Simulation summary

We ran PET-OMat-S (machine-learned potential) on a (001)-oriented orthorhombic HfCoSi2 surface (Cmcm) (t_film = 5.8 Å) and found that its surface energy is 1.54 J/m². We ran PBEsol+U on Ba incorporated on the La sublattice in La3Fe5O12 garnet (1 out of 12) and found that its net spin moment of the cell is 99 μB and its largest spin moment on one atom is 4.322 μB. When a (010)-oriented monoclinic ZrTi2Nb6 surface (C2/m) (t_film = 9.2 Å) is calculated with DFT-PBEsol, the work function is 4.49 eV. When orthorhombic Ba2HgSb2 (Cmc2_1) is calculated with PET-OMat-S (machine-learned potential), the lowest optical phonon at the zone centre (negative if imaginary) is 30.96 cm⁻¹.